Compound  System  Theory  Remark  Hydrogen/deuterium diffusion coefficient ratio, D$_H$/D$_D$, at 100 °C  Hydrogen/deuterium diffusion coefficient ratio, D$_H$/D$_D$, at 200 °C  Hydrogen/deuterium diffusion coefficient ratio, D$_H$/D$_D$, at 300 °C  Hydrogen/deuterium diffusion coefficient ratio, D$_H$/D$_D$, at 400 °C
H interstitial in 5:1:3 (In:Ga:Zn) amorphous In-Ga-Zn oxide  168-atom sample no. 2  r²SCAN + transition-state theory  a learned potential made the glass; not checked against measurements  2.8  2.2  1.8  1.6
hydrogen interstitial defect in a-In-Zn-O, In/Zn = 2/1  168-atom sample no. 4  r²SCAN + transition-state theory  a learned potential made the glass; not checked against measurements  1.7  1.6  1.6  1.6
interstitial H in amorphous In-Ga-Zn oxide (In:Ga:Zn = 1:3:6)  154-atom sample no. 7  r²SCAN + transition-state theory  a learned potential made the glass; not checked against measurements  1.4  1.5  1.5  1.5
interstitial H in amorphous In-Ga oxide (In:Ga = 1:2)  180-atom sample no. 5  r²SCAN + transition-state theory  a learned potential made the glass; not checked against measurements  2.4  2.1  1.9  1.8
hydrogen interstitial defect in a-In-Zn-O, In/Zn = 5/1  174-atom sample no. 2  r²SCAN + transition-state theory  a learned potential made the glass; not checked against measurements  2.9  2.2  1.9  1.8
H interstitial in 2:2:1 (In:Ga:Zn) amorphous In-Ga-Zn oxide  168-atom sample no. 3  r²SCAN + transition-state theory  a learned potential made the glass; not checked against measurements  2.1  1.8  1.7  1.6
hydrogen interstitial defect in a-Ga-Zn-O, Ga/Zn = 1/1  162-atom sample no. 8  r²SCAN + transition-state theory  a learned potential made the glass; not checked against measurements  2.5  1.8  1.6  1.4
hydrogen interstitial in low-density a-InGaZnO$_4$ with a density of 5.24 g cm⁻³  168-atom sample no. 7  r²SCAN + transition-state theory  a learned potential made the glass; not checked against measurements  1.8  1.7  1.6  1.6
H interstitial in 1:1:4 (In:Ga:Zn) amorphous In-Ga-Zn oxide  156-atom sample no. 2  r²SCAN + transition-state theory  a learned potential made the glass; not checked against measurements  1.2  1.2  1.2  1.2
H interstitial in 2:3:1 (In:Ga:Zn) amorphous In-Ga-Zn oxide  174-atom sample no. 6  r²SCAN + transition-state theory  a learned potential made the glass; not checked against measurements  3.8  2.9  2.4  2.1
H interstitial in 10:1:1 (In:Ga:Zn) amorphous In-Ga-Zn oxide  177-atom sample no. 7  r²SCAN + transition-state theory  a learned potential made the glass; not checked against measurements  4.5  3.0  2.4  2.1
hydrogen interstitial defect in a-In-Ga-O, In/Ga = 2/1  180-atom sample no. 3  r²SCAN + transition-state theory  a learned potential made the glass; not checked against measurements  2.0  1.7  1.6  1.6